| crystal | space group | theory | result |
|---|---|---|---|
| NbPdAl | Cmcm | DFT (r2SCAN) | ħω_p 5.55 eV; RMS Fermi velocity 5.77 ×10⁵ m/s; ρ·λ 10.1 ×10⁻¹⁶ Ω m²; min. plasma freq. 4.00 eV; plasma frequency along the direction where it is highest 6.38 eV; ρλ product along the best axis 7.80 ×10⁻¹⁶ Ω m² |
| Hf6InSn | P4/mmm, tetragonal | DFT (r2SCAN) | ħω_p 3.37 eV; RMS Fermi velocity 3.74 ×10⁵ m/s; ρ·λ 17.1 ×10⁻¹⁶ Ω m²; min. plasma freq. 3.24 eV; plasma frequency along the direction where it is highest 3.43 eV; ρλ product along the best axis 16.4 ×10⁻¹⁶ Ω m² |
| RuRhSb6 | C2/m, monoclinic | r2SCAN+rVV10 | ħω_p 1.77 eV; RMS Fermi velocity 2.65 ×10⁵ m/s; ρ·λ 48.4 ×10⁻¹⁶ Ω m²; min. plasma freq. 1.70 eV; plasma frequency along the direction where it is highest 1.85 eV; ρλ product along the best axis 44.4 ×10⁻¹⁶ Ω m² |
| Ca2Co5B4 | Fmmm, orthorhombic | DFT (r2SCAN) | ħω_p 2.94 eV; RMS Fermi velocity 2.62 ×10⁵ m/s; ρ·λ 16.9 ×10⁻¹⁶ Ω m²; min. plasma freq. 2.63 eV; plasma frequency along the direction where it is highest 3.10 eV; ρλ product along the best axis 15.5 ×10⁻¹⁶ Ω m² |
| Li3Sn2 | P21/m, monoclinic | DFT (r2SCAN) | ħω_p 4.73 eV; RMS Fermi velocity 10.1 ×10⁵ m/s; ρ·λ 23.2 ×10⁻¹⁶ Ω m²; min. plasma freq. 2.08 eV; plasma frequency along the direction where it is highest 6.21 eV; ρλ product along the best axis 13.7 ×10⁻¹⁶ Ω m² |
| Rb2CuBr3Cl | Immm, orthorhombic | r2SCAN+U+rVV10 | ħω_p 1.59 eV; RMS Fermi velocity 4.45 ×10⁵ m/s; ρ·λ 91.8 ×10⁻¹⁶ Ω m²; min. plasma freq. 0.36 eV; plasma frequency along the direction where it is highest 1.99 eV; ρλ product along the best axis 60.4 ×10⁻¹⁶ Ω m² |
| ZrIr4Zn2Ge | P4/mmm, tetragonal | DFT (r2SCAN) | ħω_p 3.78 eV; RMS Fermi velocity 5.65 ×10⁵ m/s; ρ·λ 22.0 ×10⁻¹⁶ Ω m²; min. plasma freq. 3.51 eV; plasma frequency along the direction where it is highest 4.28 eV; ρλ product along the best axis 15.0 ×10⁻¹⁶ Ω m² |
| La5Ni2Cu5 | C2/m, monoclinic | DFT (r2SCAN) | ħω_p 2.98 eV; RMS Fermi velocity 3.14 ×10⁵ m/s; ρ·λ 18.6 ×10⁻¹⁶ Ω m²; min. plasma freq. 2.46 eV; plasma frequency along the direction where it is highest 3.47 eV; ρλ product along the best axis 14.0 ×10⁻¹⁶ Ω m² |
| Mg2Rh5ZnSi2 | P4/mbm, tetragonal | DFT (r2SCAN) | ħω_p 2.84 eV; RMS Fermi velocity 4.15 ×10⁵ m/s; ρ·λ 29.2 ×10⁻¹⁶ Ω m²; min. plasma freq. 2.11 eV; plasma frequency along the direction where it is highest 3.91 eV; ρλ product along the best axis 15.7 ×10⁻¹⁶ Ω m² |
| Cr2Ni9Ge | P4/mmm, tetragonal | DFT (r2SCAN) | ħω_p 2.98 eV; RMS Fermi velocity 1.91 ×10⁵ m/s; ρ·λ 12.3 ×10⁻¹⁶ Ω m²; min. plasma freq. 2.46 eV; plasma frequency along the direction where it is highest 3.21 eV; ρλ product along the best axis 10.7 ×10⁻¹⁶ Ω m² |
| Y4RuIr | C2/c, monoclinic | DFT (r2SCAN) | ħω_p 2.09 eV; RMS Fermi velocity 2.71 ×10⁵ m/s; ρ·λ 33.1 ×10⁻¹⁶ Ω m²; min. plasma freq. 1.65 eV; plasma frequency along the direction where it is highest 2.40 eV; ρλ product along the best axis 25.7 ×10⁻¹⁶ Ω m² |
| SrIr2GeAs | I4mm, tetragonal | DFT (r2SCAN) | ħω_p 3.57 eV; RMS Fermi velocity 5.30 ×10⁵ m/s; ρ·λ 21.3 ×10⁻¹⁶ Ω m²; min. plasma freq. 3.37 eV; plasma frequency along the direction where it is highest 3.66 eV; ρλ product along the best axis 20.8 ×10⁻¹⁶ Ω m² |
| In2Ga6Sn | P-3m1, trigonal | DFT (r2SCAN) | ħω_p 6.55 eV; RMS Fermi velocity 10.2 ×10⁵ m/s; ρ·λ 12.4 ×10⁻¹⁶ Ω m²; min. plasma freq. 5.98 eV; plasma frequency along the direction where it is highest 6.82 eV; ρλ product along the best axis 11.6 ×10⁻¹⁶ Ω m² |
| Cr3Ni6Rh2 | P-1, triclinic | DFT (r2SCAN) | ħω_p 1.89 eV; RMS Fermi velocity 1.24 ×10⁵ m/s; ρ·λ 19.0 ×10⁻¹⁶ Ω m²; min. plasma freq. 1.80 eV; plasma frequency along the direction where it is highest 2.00 eV; ρλ product along the best axis 17.0 ×10⁻¹⁶ Ω m² |
| Ba4Au3Br | Cmmm, orthorhombic | DFT (r2SCAN) | ħω_p 1.62 eV; RMS Fermi velocity 3.59 ×10⁵ m/s; ρ·λ 71.4 ×10⁻¹⁶ Ω m²; min. plasma freq. 1.53 eV; plasma frequency along the direction where it is highest 1.77 eV; ρλ product along the best axis 64.2 ×10⁻¹⁶ Ω m² |
| Mg5Pd6Ga | Immm, orthorhombic | DFT (r2SCAN) | ħω_p 6.50 eV; RMS Fermi velocity 8.18 ×10⁵ m/s; ρ·λ 9.94 ×10⁻¹⁶ Ω m²; min. plasma freq. 6.03 eV; plasma frequency along the direction where it is highest 6.98 eV; ρλ product along the best axis 8.95 ×10⁻¹⁶ Ω m² |
| MAX-phase V2GaN | - | DFT (r2SCAN) | ħω_p 2.77 eV; RMS Fermi velocity 2.24 ×10⁵ m/s; ρ·λ 15.0 ×10⁻¹⁶ Ω m²; min. plasma freq. 1.94 eV; plasma frequency along the direction where it is highest 3.10 eV; ρλ product along the best axis 12.3 ×10⁻¹⁶ Ω m² |
| Sc2RuPt | Fm-3m, cubic | DFT (r2SCAN) | ħω_p 4.07 eV; RMS Fermi velocity 6.90 ×10⁵ m/s; ρ·λ 21.8 ×10⁻¹⁶ Ω m² |
| Hf2MoAl3 | R-3m | DFT (r2SCAN) | ħω_p 3.82 eV; RMS Fermi velocity 4.10 ×10⁵ m/s; ρ·λ 14.7 ×10⁻¹⁶ Ω m²; min. plasma freq. 3.25 eV; plasma frequency along the direction where it is highest 4.75 eV; ρλ product along the best axis 10.3 ×10⁻¹⁶ Ω m² |
| Rb2Pu2Br7 | Cmmm, orthorhombic | r2SCAN+U | ħω_p 0.28 eV; RMS Fermi velocity 0.35 ×10⁵ m/s; ρ·λ 234 ×10⁻¹⁶ Ω m²; min. plasma freq. 0.04 eV; plasma frequency along the direction where it is highest 0.45 eV; ρλ product along the best axis 107 ×10⁻¹⁶ Ω m² |
| BaSrCa2Rh | P4/mmm, tetragonal | DFT (r2SCAN) | ħω_p 2.69 eV; RMS Fermi velocity 4.04 ×10⁵ m/s; ρ·λ 30.2 ×10⁻¹⁶ Ω m²; transport spin polarization P_t -8 % |
| TiNbNiAu | P4mm, tetragonal | DFT (r2SCAN) | ħω_p 4.35 eV; RMS Fermi velocity 4.74 ×10⁵ m/s; ρ·λ 12.5 ×10⁻¹⁶ Ω m²; min. plasma freq. 3.50 eV; plasma frequency along the direction where it is highest 4.71 eV; ρλ product along the best axis 10.6 ×10⁻¹⁶ Ω m² |
| Zr3Rh4Si4 | Immm, orthorhombic | DFT (r2SCAN) | ħω_p 3.45 eV; RMS Fermi velocity 3.74 ×10⁵ m/s; ρ·λ 16.8 ×10⁻¹⁶ Ω m²; min. plasma freq. 2.51 eV; plasma frequency along the direction where it is highest 4.43 eV; ρλ product along the best axis 10.6 ×10⁻¹⁶ Ω m² |
| Hf6SiBi2 | P-62m, hexagonal | DFT (r2SCAN) | ħω_p 2.01 eV; RMS Fermi velocity 2.66 ×10⁵ m/s; ρ·λ 34.5 ×10⁻¹⁶ Ω m²; min. plasma freq. 1.99 eV; plasma frequency along the direction where it is highest 2.04 eV; ρλ product along the best axis 34.2 ×10⁻¹⁶ Ω m² |